Simulation summary

formula  symmetry  system  theory  result
alpha-B  R-3m  +2.4% biaxial strain in the (11-20) plane, other dimensions held  HSE06  mean nearest-neighbour distance 1.738 Å; shortest center-to-vertex distance in the B coordination polyhedron 1.700 Å; first-shell B bond distance (max.) 2.065 Å
hexagonal molybdenum monocarbide  P63/mmc, no. 194  using the MoN cell parameters  PBEsol  mean nearest-neighbour distance 2.160 Å; average C-site bond length (6 nearest neighbors) 2.160 Å
cubic Rb2SiH6  Fm-3m, no. 225  (111) biaxial strain, ε_∥ = -3%, ε_⊥ = 0  HSE06  mean nearest-neighbour distance 1.873 Å; shortest center-to-vertex distance in the Rb coordination polyhedron 2.825 Å; first-shell Rb bond distance (max.) 2.886 Å
hexagonal potassium silver gold selenide K2AgAuSe2  P-6m2, no. 187  using the K2AgAuTe2 cell parameters  r2SCAN  mean nearest-neighbour distance 3.048 Å; average Se-site bond length (3 nearest neighbors) 2.741 Å
tetragonal W2IrPtNi2 intermetallic  P4mm, no. 99  using the W2CoPtNi2 cell parameters  r2SCAN  mean nearest-neighbour distance 2.606 Å; average Ir-site bond length (12 nearest neighbors) 2.709 Å
orthorhombic lead hafnium oxide  Amm2, no. 38  using the PbTiO3 cell parameters  r2SCAN  mean nearest-neighbour distance 2.047 Å; average Hf-site bond length (6 nearest neighbors) 2.001 Å
orthorhombic CH4N2Se  Pnma, no. 62  using the CH4N2S cell parameters  HSE06+D3  mean nearest-neighbour distance 1.159 Å; d_avg (Se site to first-shell neighbours) 1.863 Å
rhombohedral rubidium tin oxide Rb2Sn2O3  R-3m, no. 166  [1-100], [0001] shear strain component = +2.4%  PBEsol  mean nearest-neighbour distance 2.335 Å; shortest center-to-vertex distance in the O coordination polyhedron 2.054 Å; first-shell O bond distance (max.) 2.059 Å
monoclinic CuAgCdSiSe2Te2  C2, no. 5  using the CuAgZnSiSe2Te2 cell parameters  HSE06  mean nearest-neighbour distance 2.439 Å; average Cd-site bond length (4 nearest neighbors) 2.723 Å
Mg2HgZnS4  Cm  on the lattice of Cd2HgZnS4  HSE06  mean nearest-neighbour distance 2.461 Å; average Mg-site bond length (4 nearest neighbors) 2.499 Å
monoclinic NiSeBr  C2/m, no. 12  using the PdSeBr cell parameters  r²SCAN+rVV10  mean nearest-neighbour distance 2.344 Å; average Ni-site bond length (4 nearest neighbors) 2.353 Å
tetragonal HgSc2Zr intermetallic  P4/mmm, no. 123  using the MgSc2Zr cell parameters  r2SCAN  mean nearest-neighbour distance 3.164 Å; average Hg-site bond length (12 nearest neighbors) 3.180 Å
Al7PAs2Sb4  R3m  on the lattice of Ga7PAs2Sb4  r2SCAN  mean nearest-neighbour distance 2.514 Å; average Al-site bond length (4 nearest neighbors) 2.564 Å
orthorhombic Fe2CoNi4 intermetallic  Imm2, no. 44  using the Fe2PtNi4 cell parameters  PBEsol  mean nearest-neighbour distance 2.504 Å; average Co-site bond length (12 nearest neighbors) 2.521 Å
orthorhombic CdTeMoO6  P21212, no. 18  using the CoTeMoO6 cell parameters  r²SCAN+rVV10  mean nearest-neighbour distance 1.855 Å; average Cd-site bond length (6 nearest neighbors) 2.301 Å
triclinic C6H16CoN10O8  P-1, no. 2  (001) biaxial strain, ε_∥ = +3.6%, ε_⊥ = 0  HSE06+D3  mean nearest-neighbour distance 1.149 Å; shortest center-to-vertex distance in the O coordination polyhedron 0.973 Å; first-shell O bond distance (max.) 1.264 Å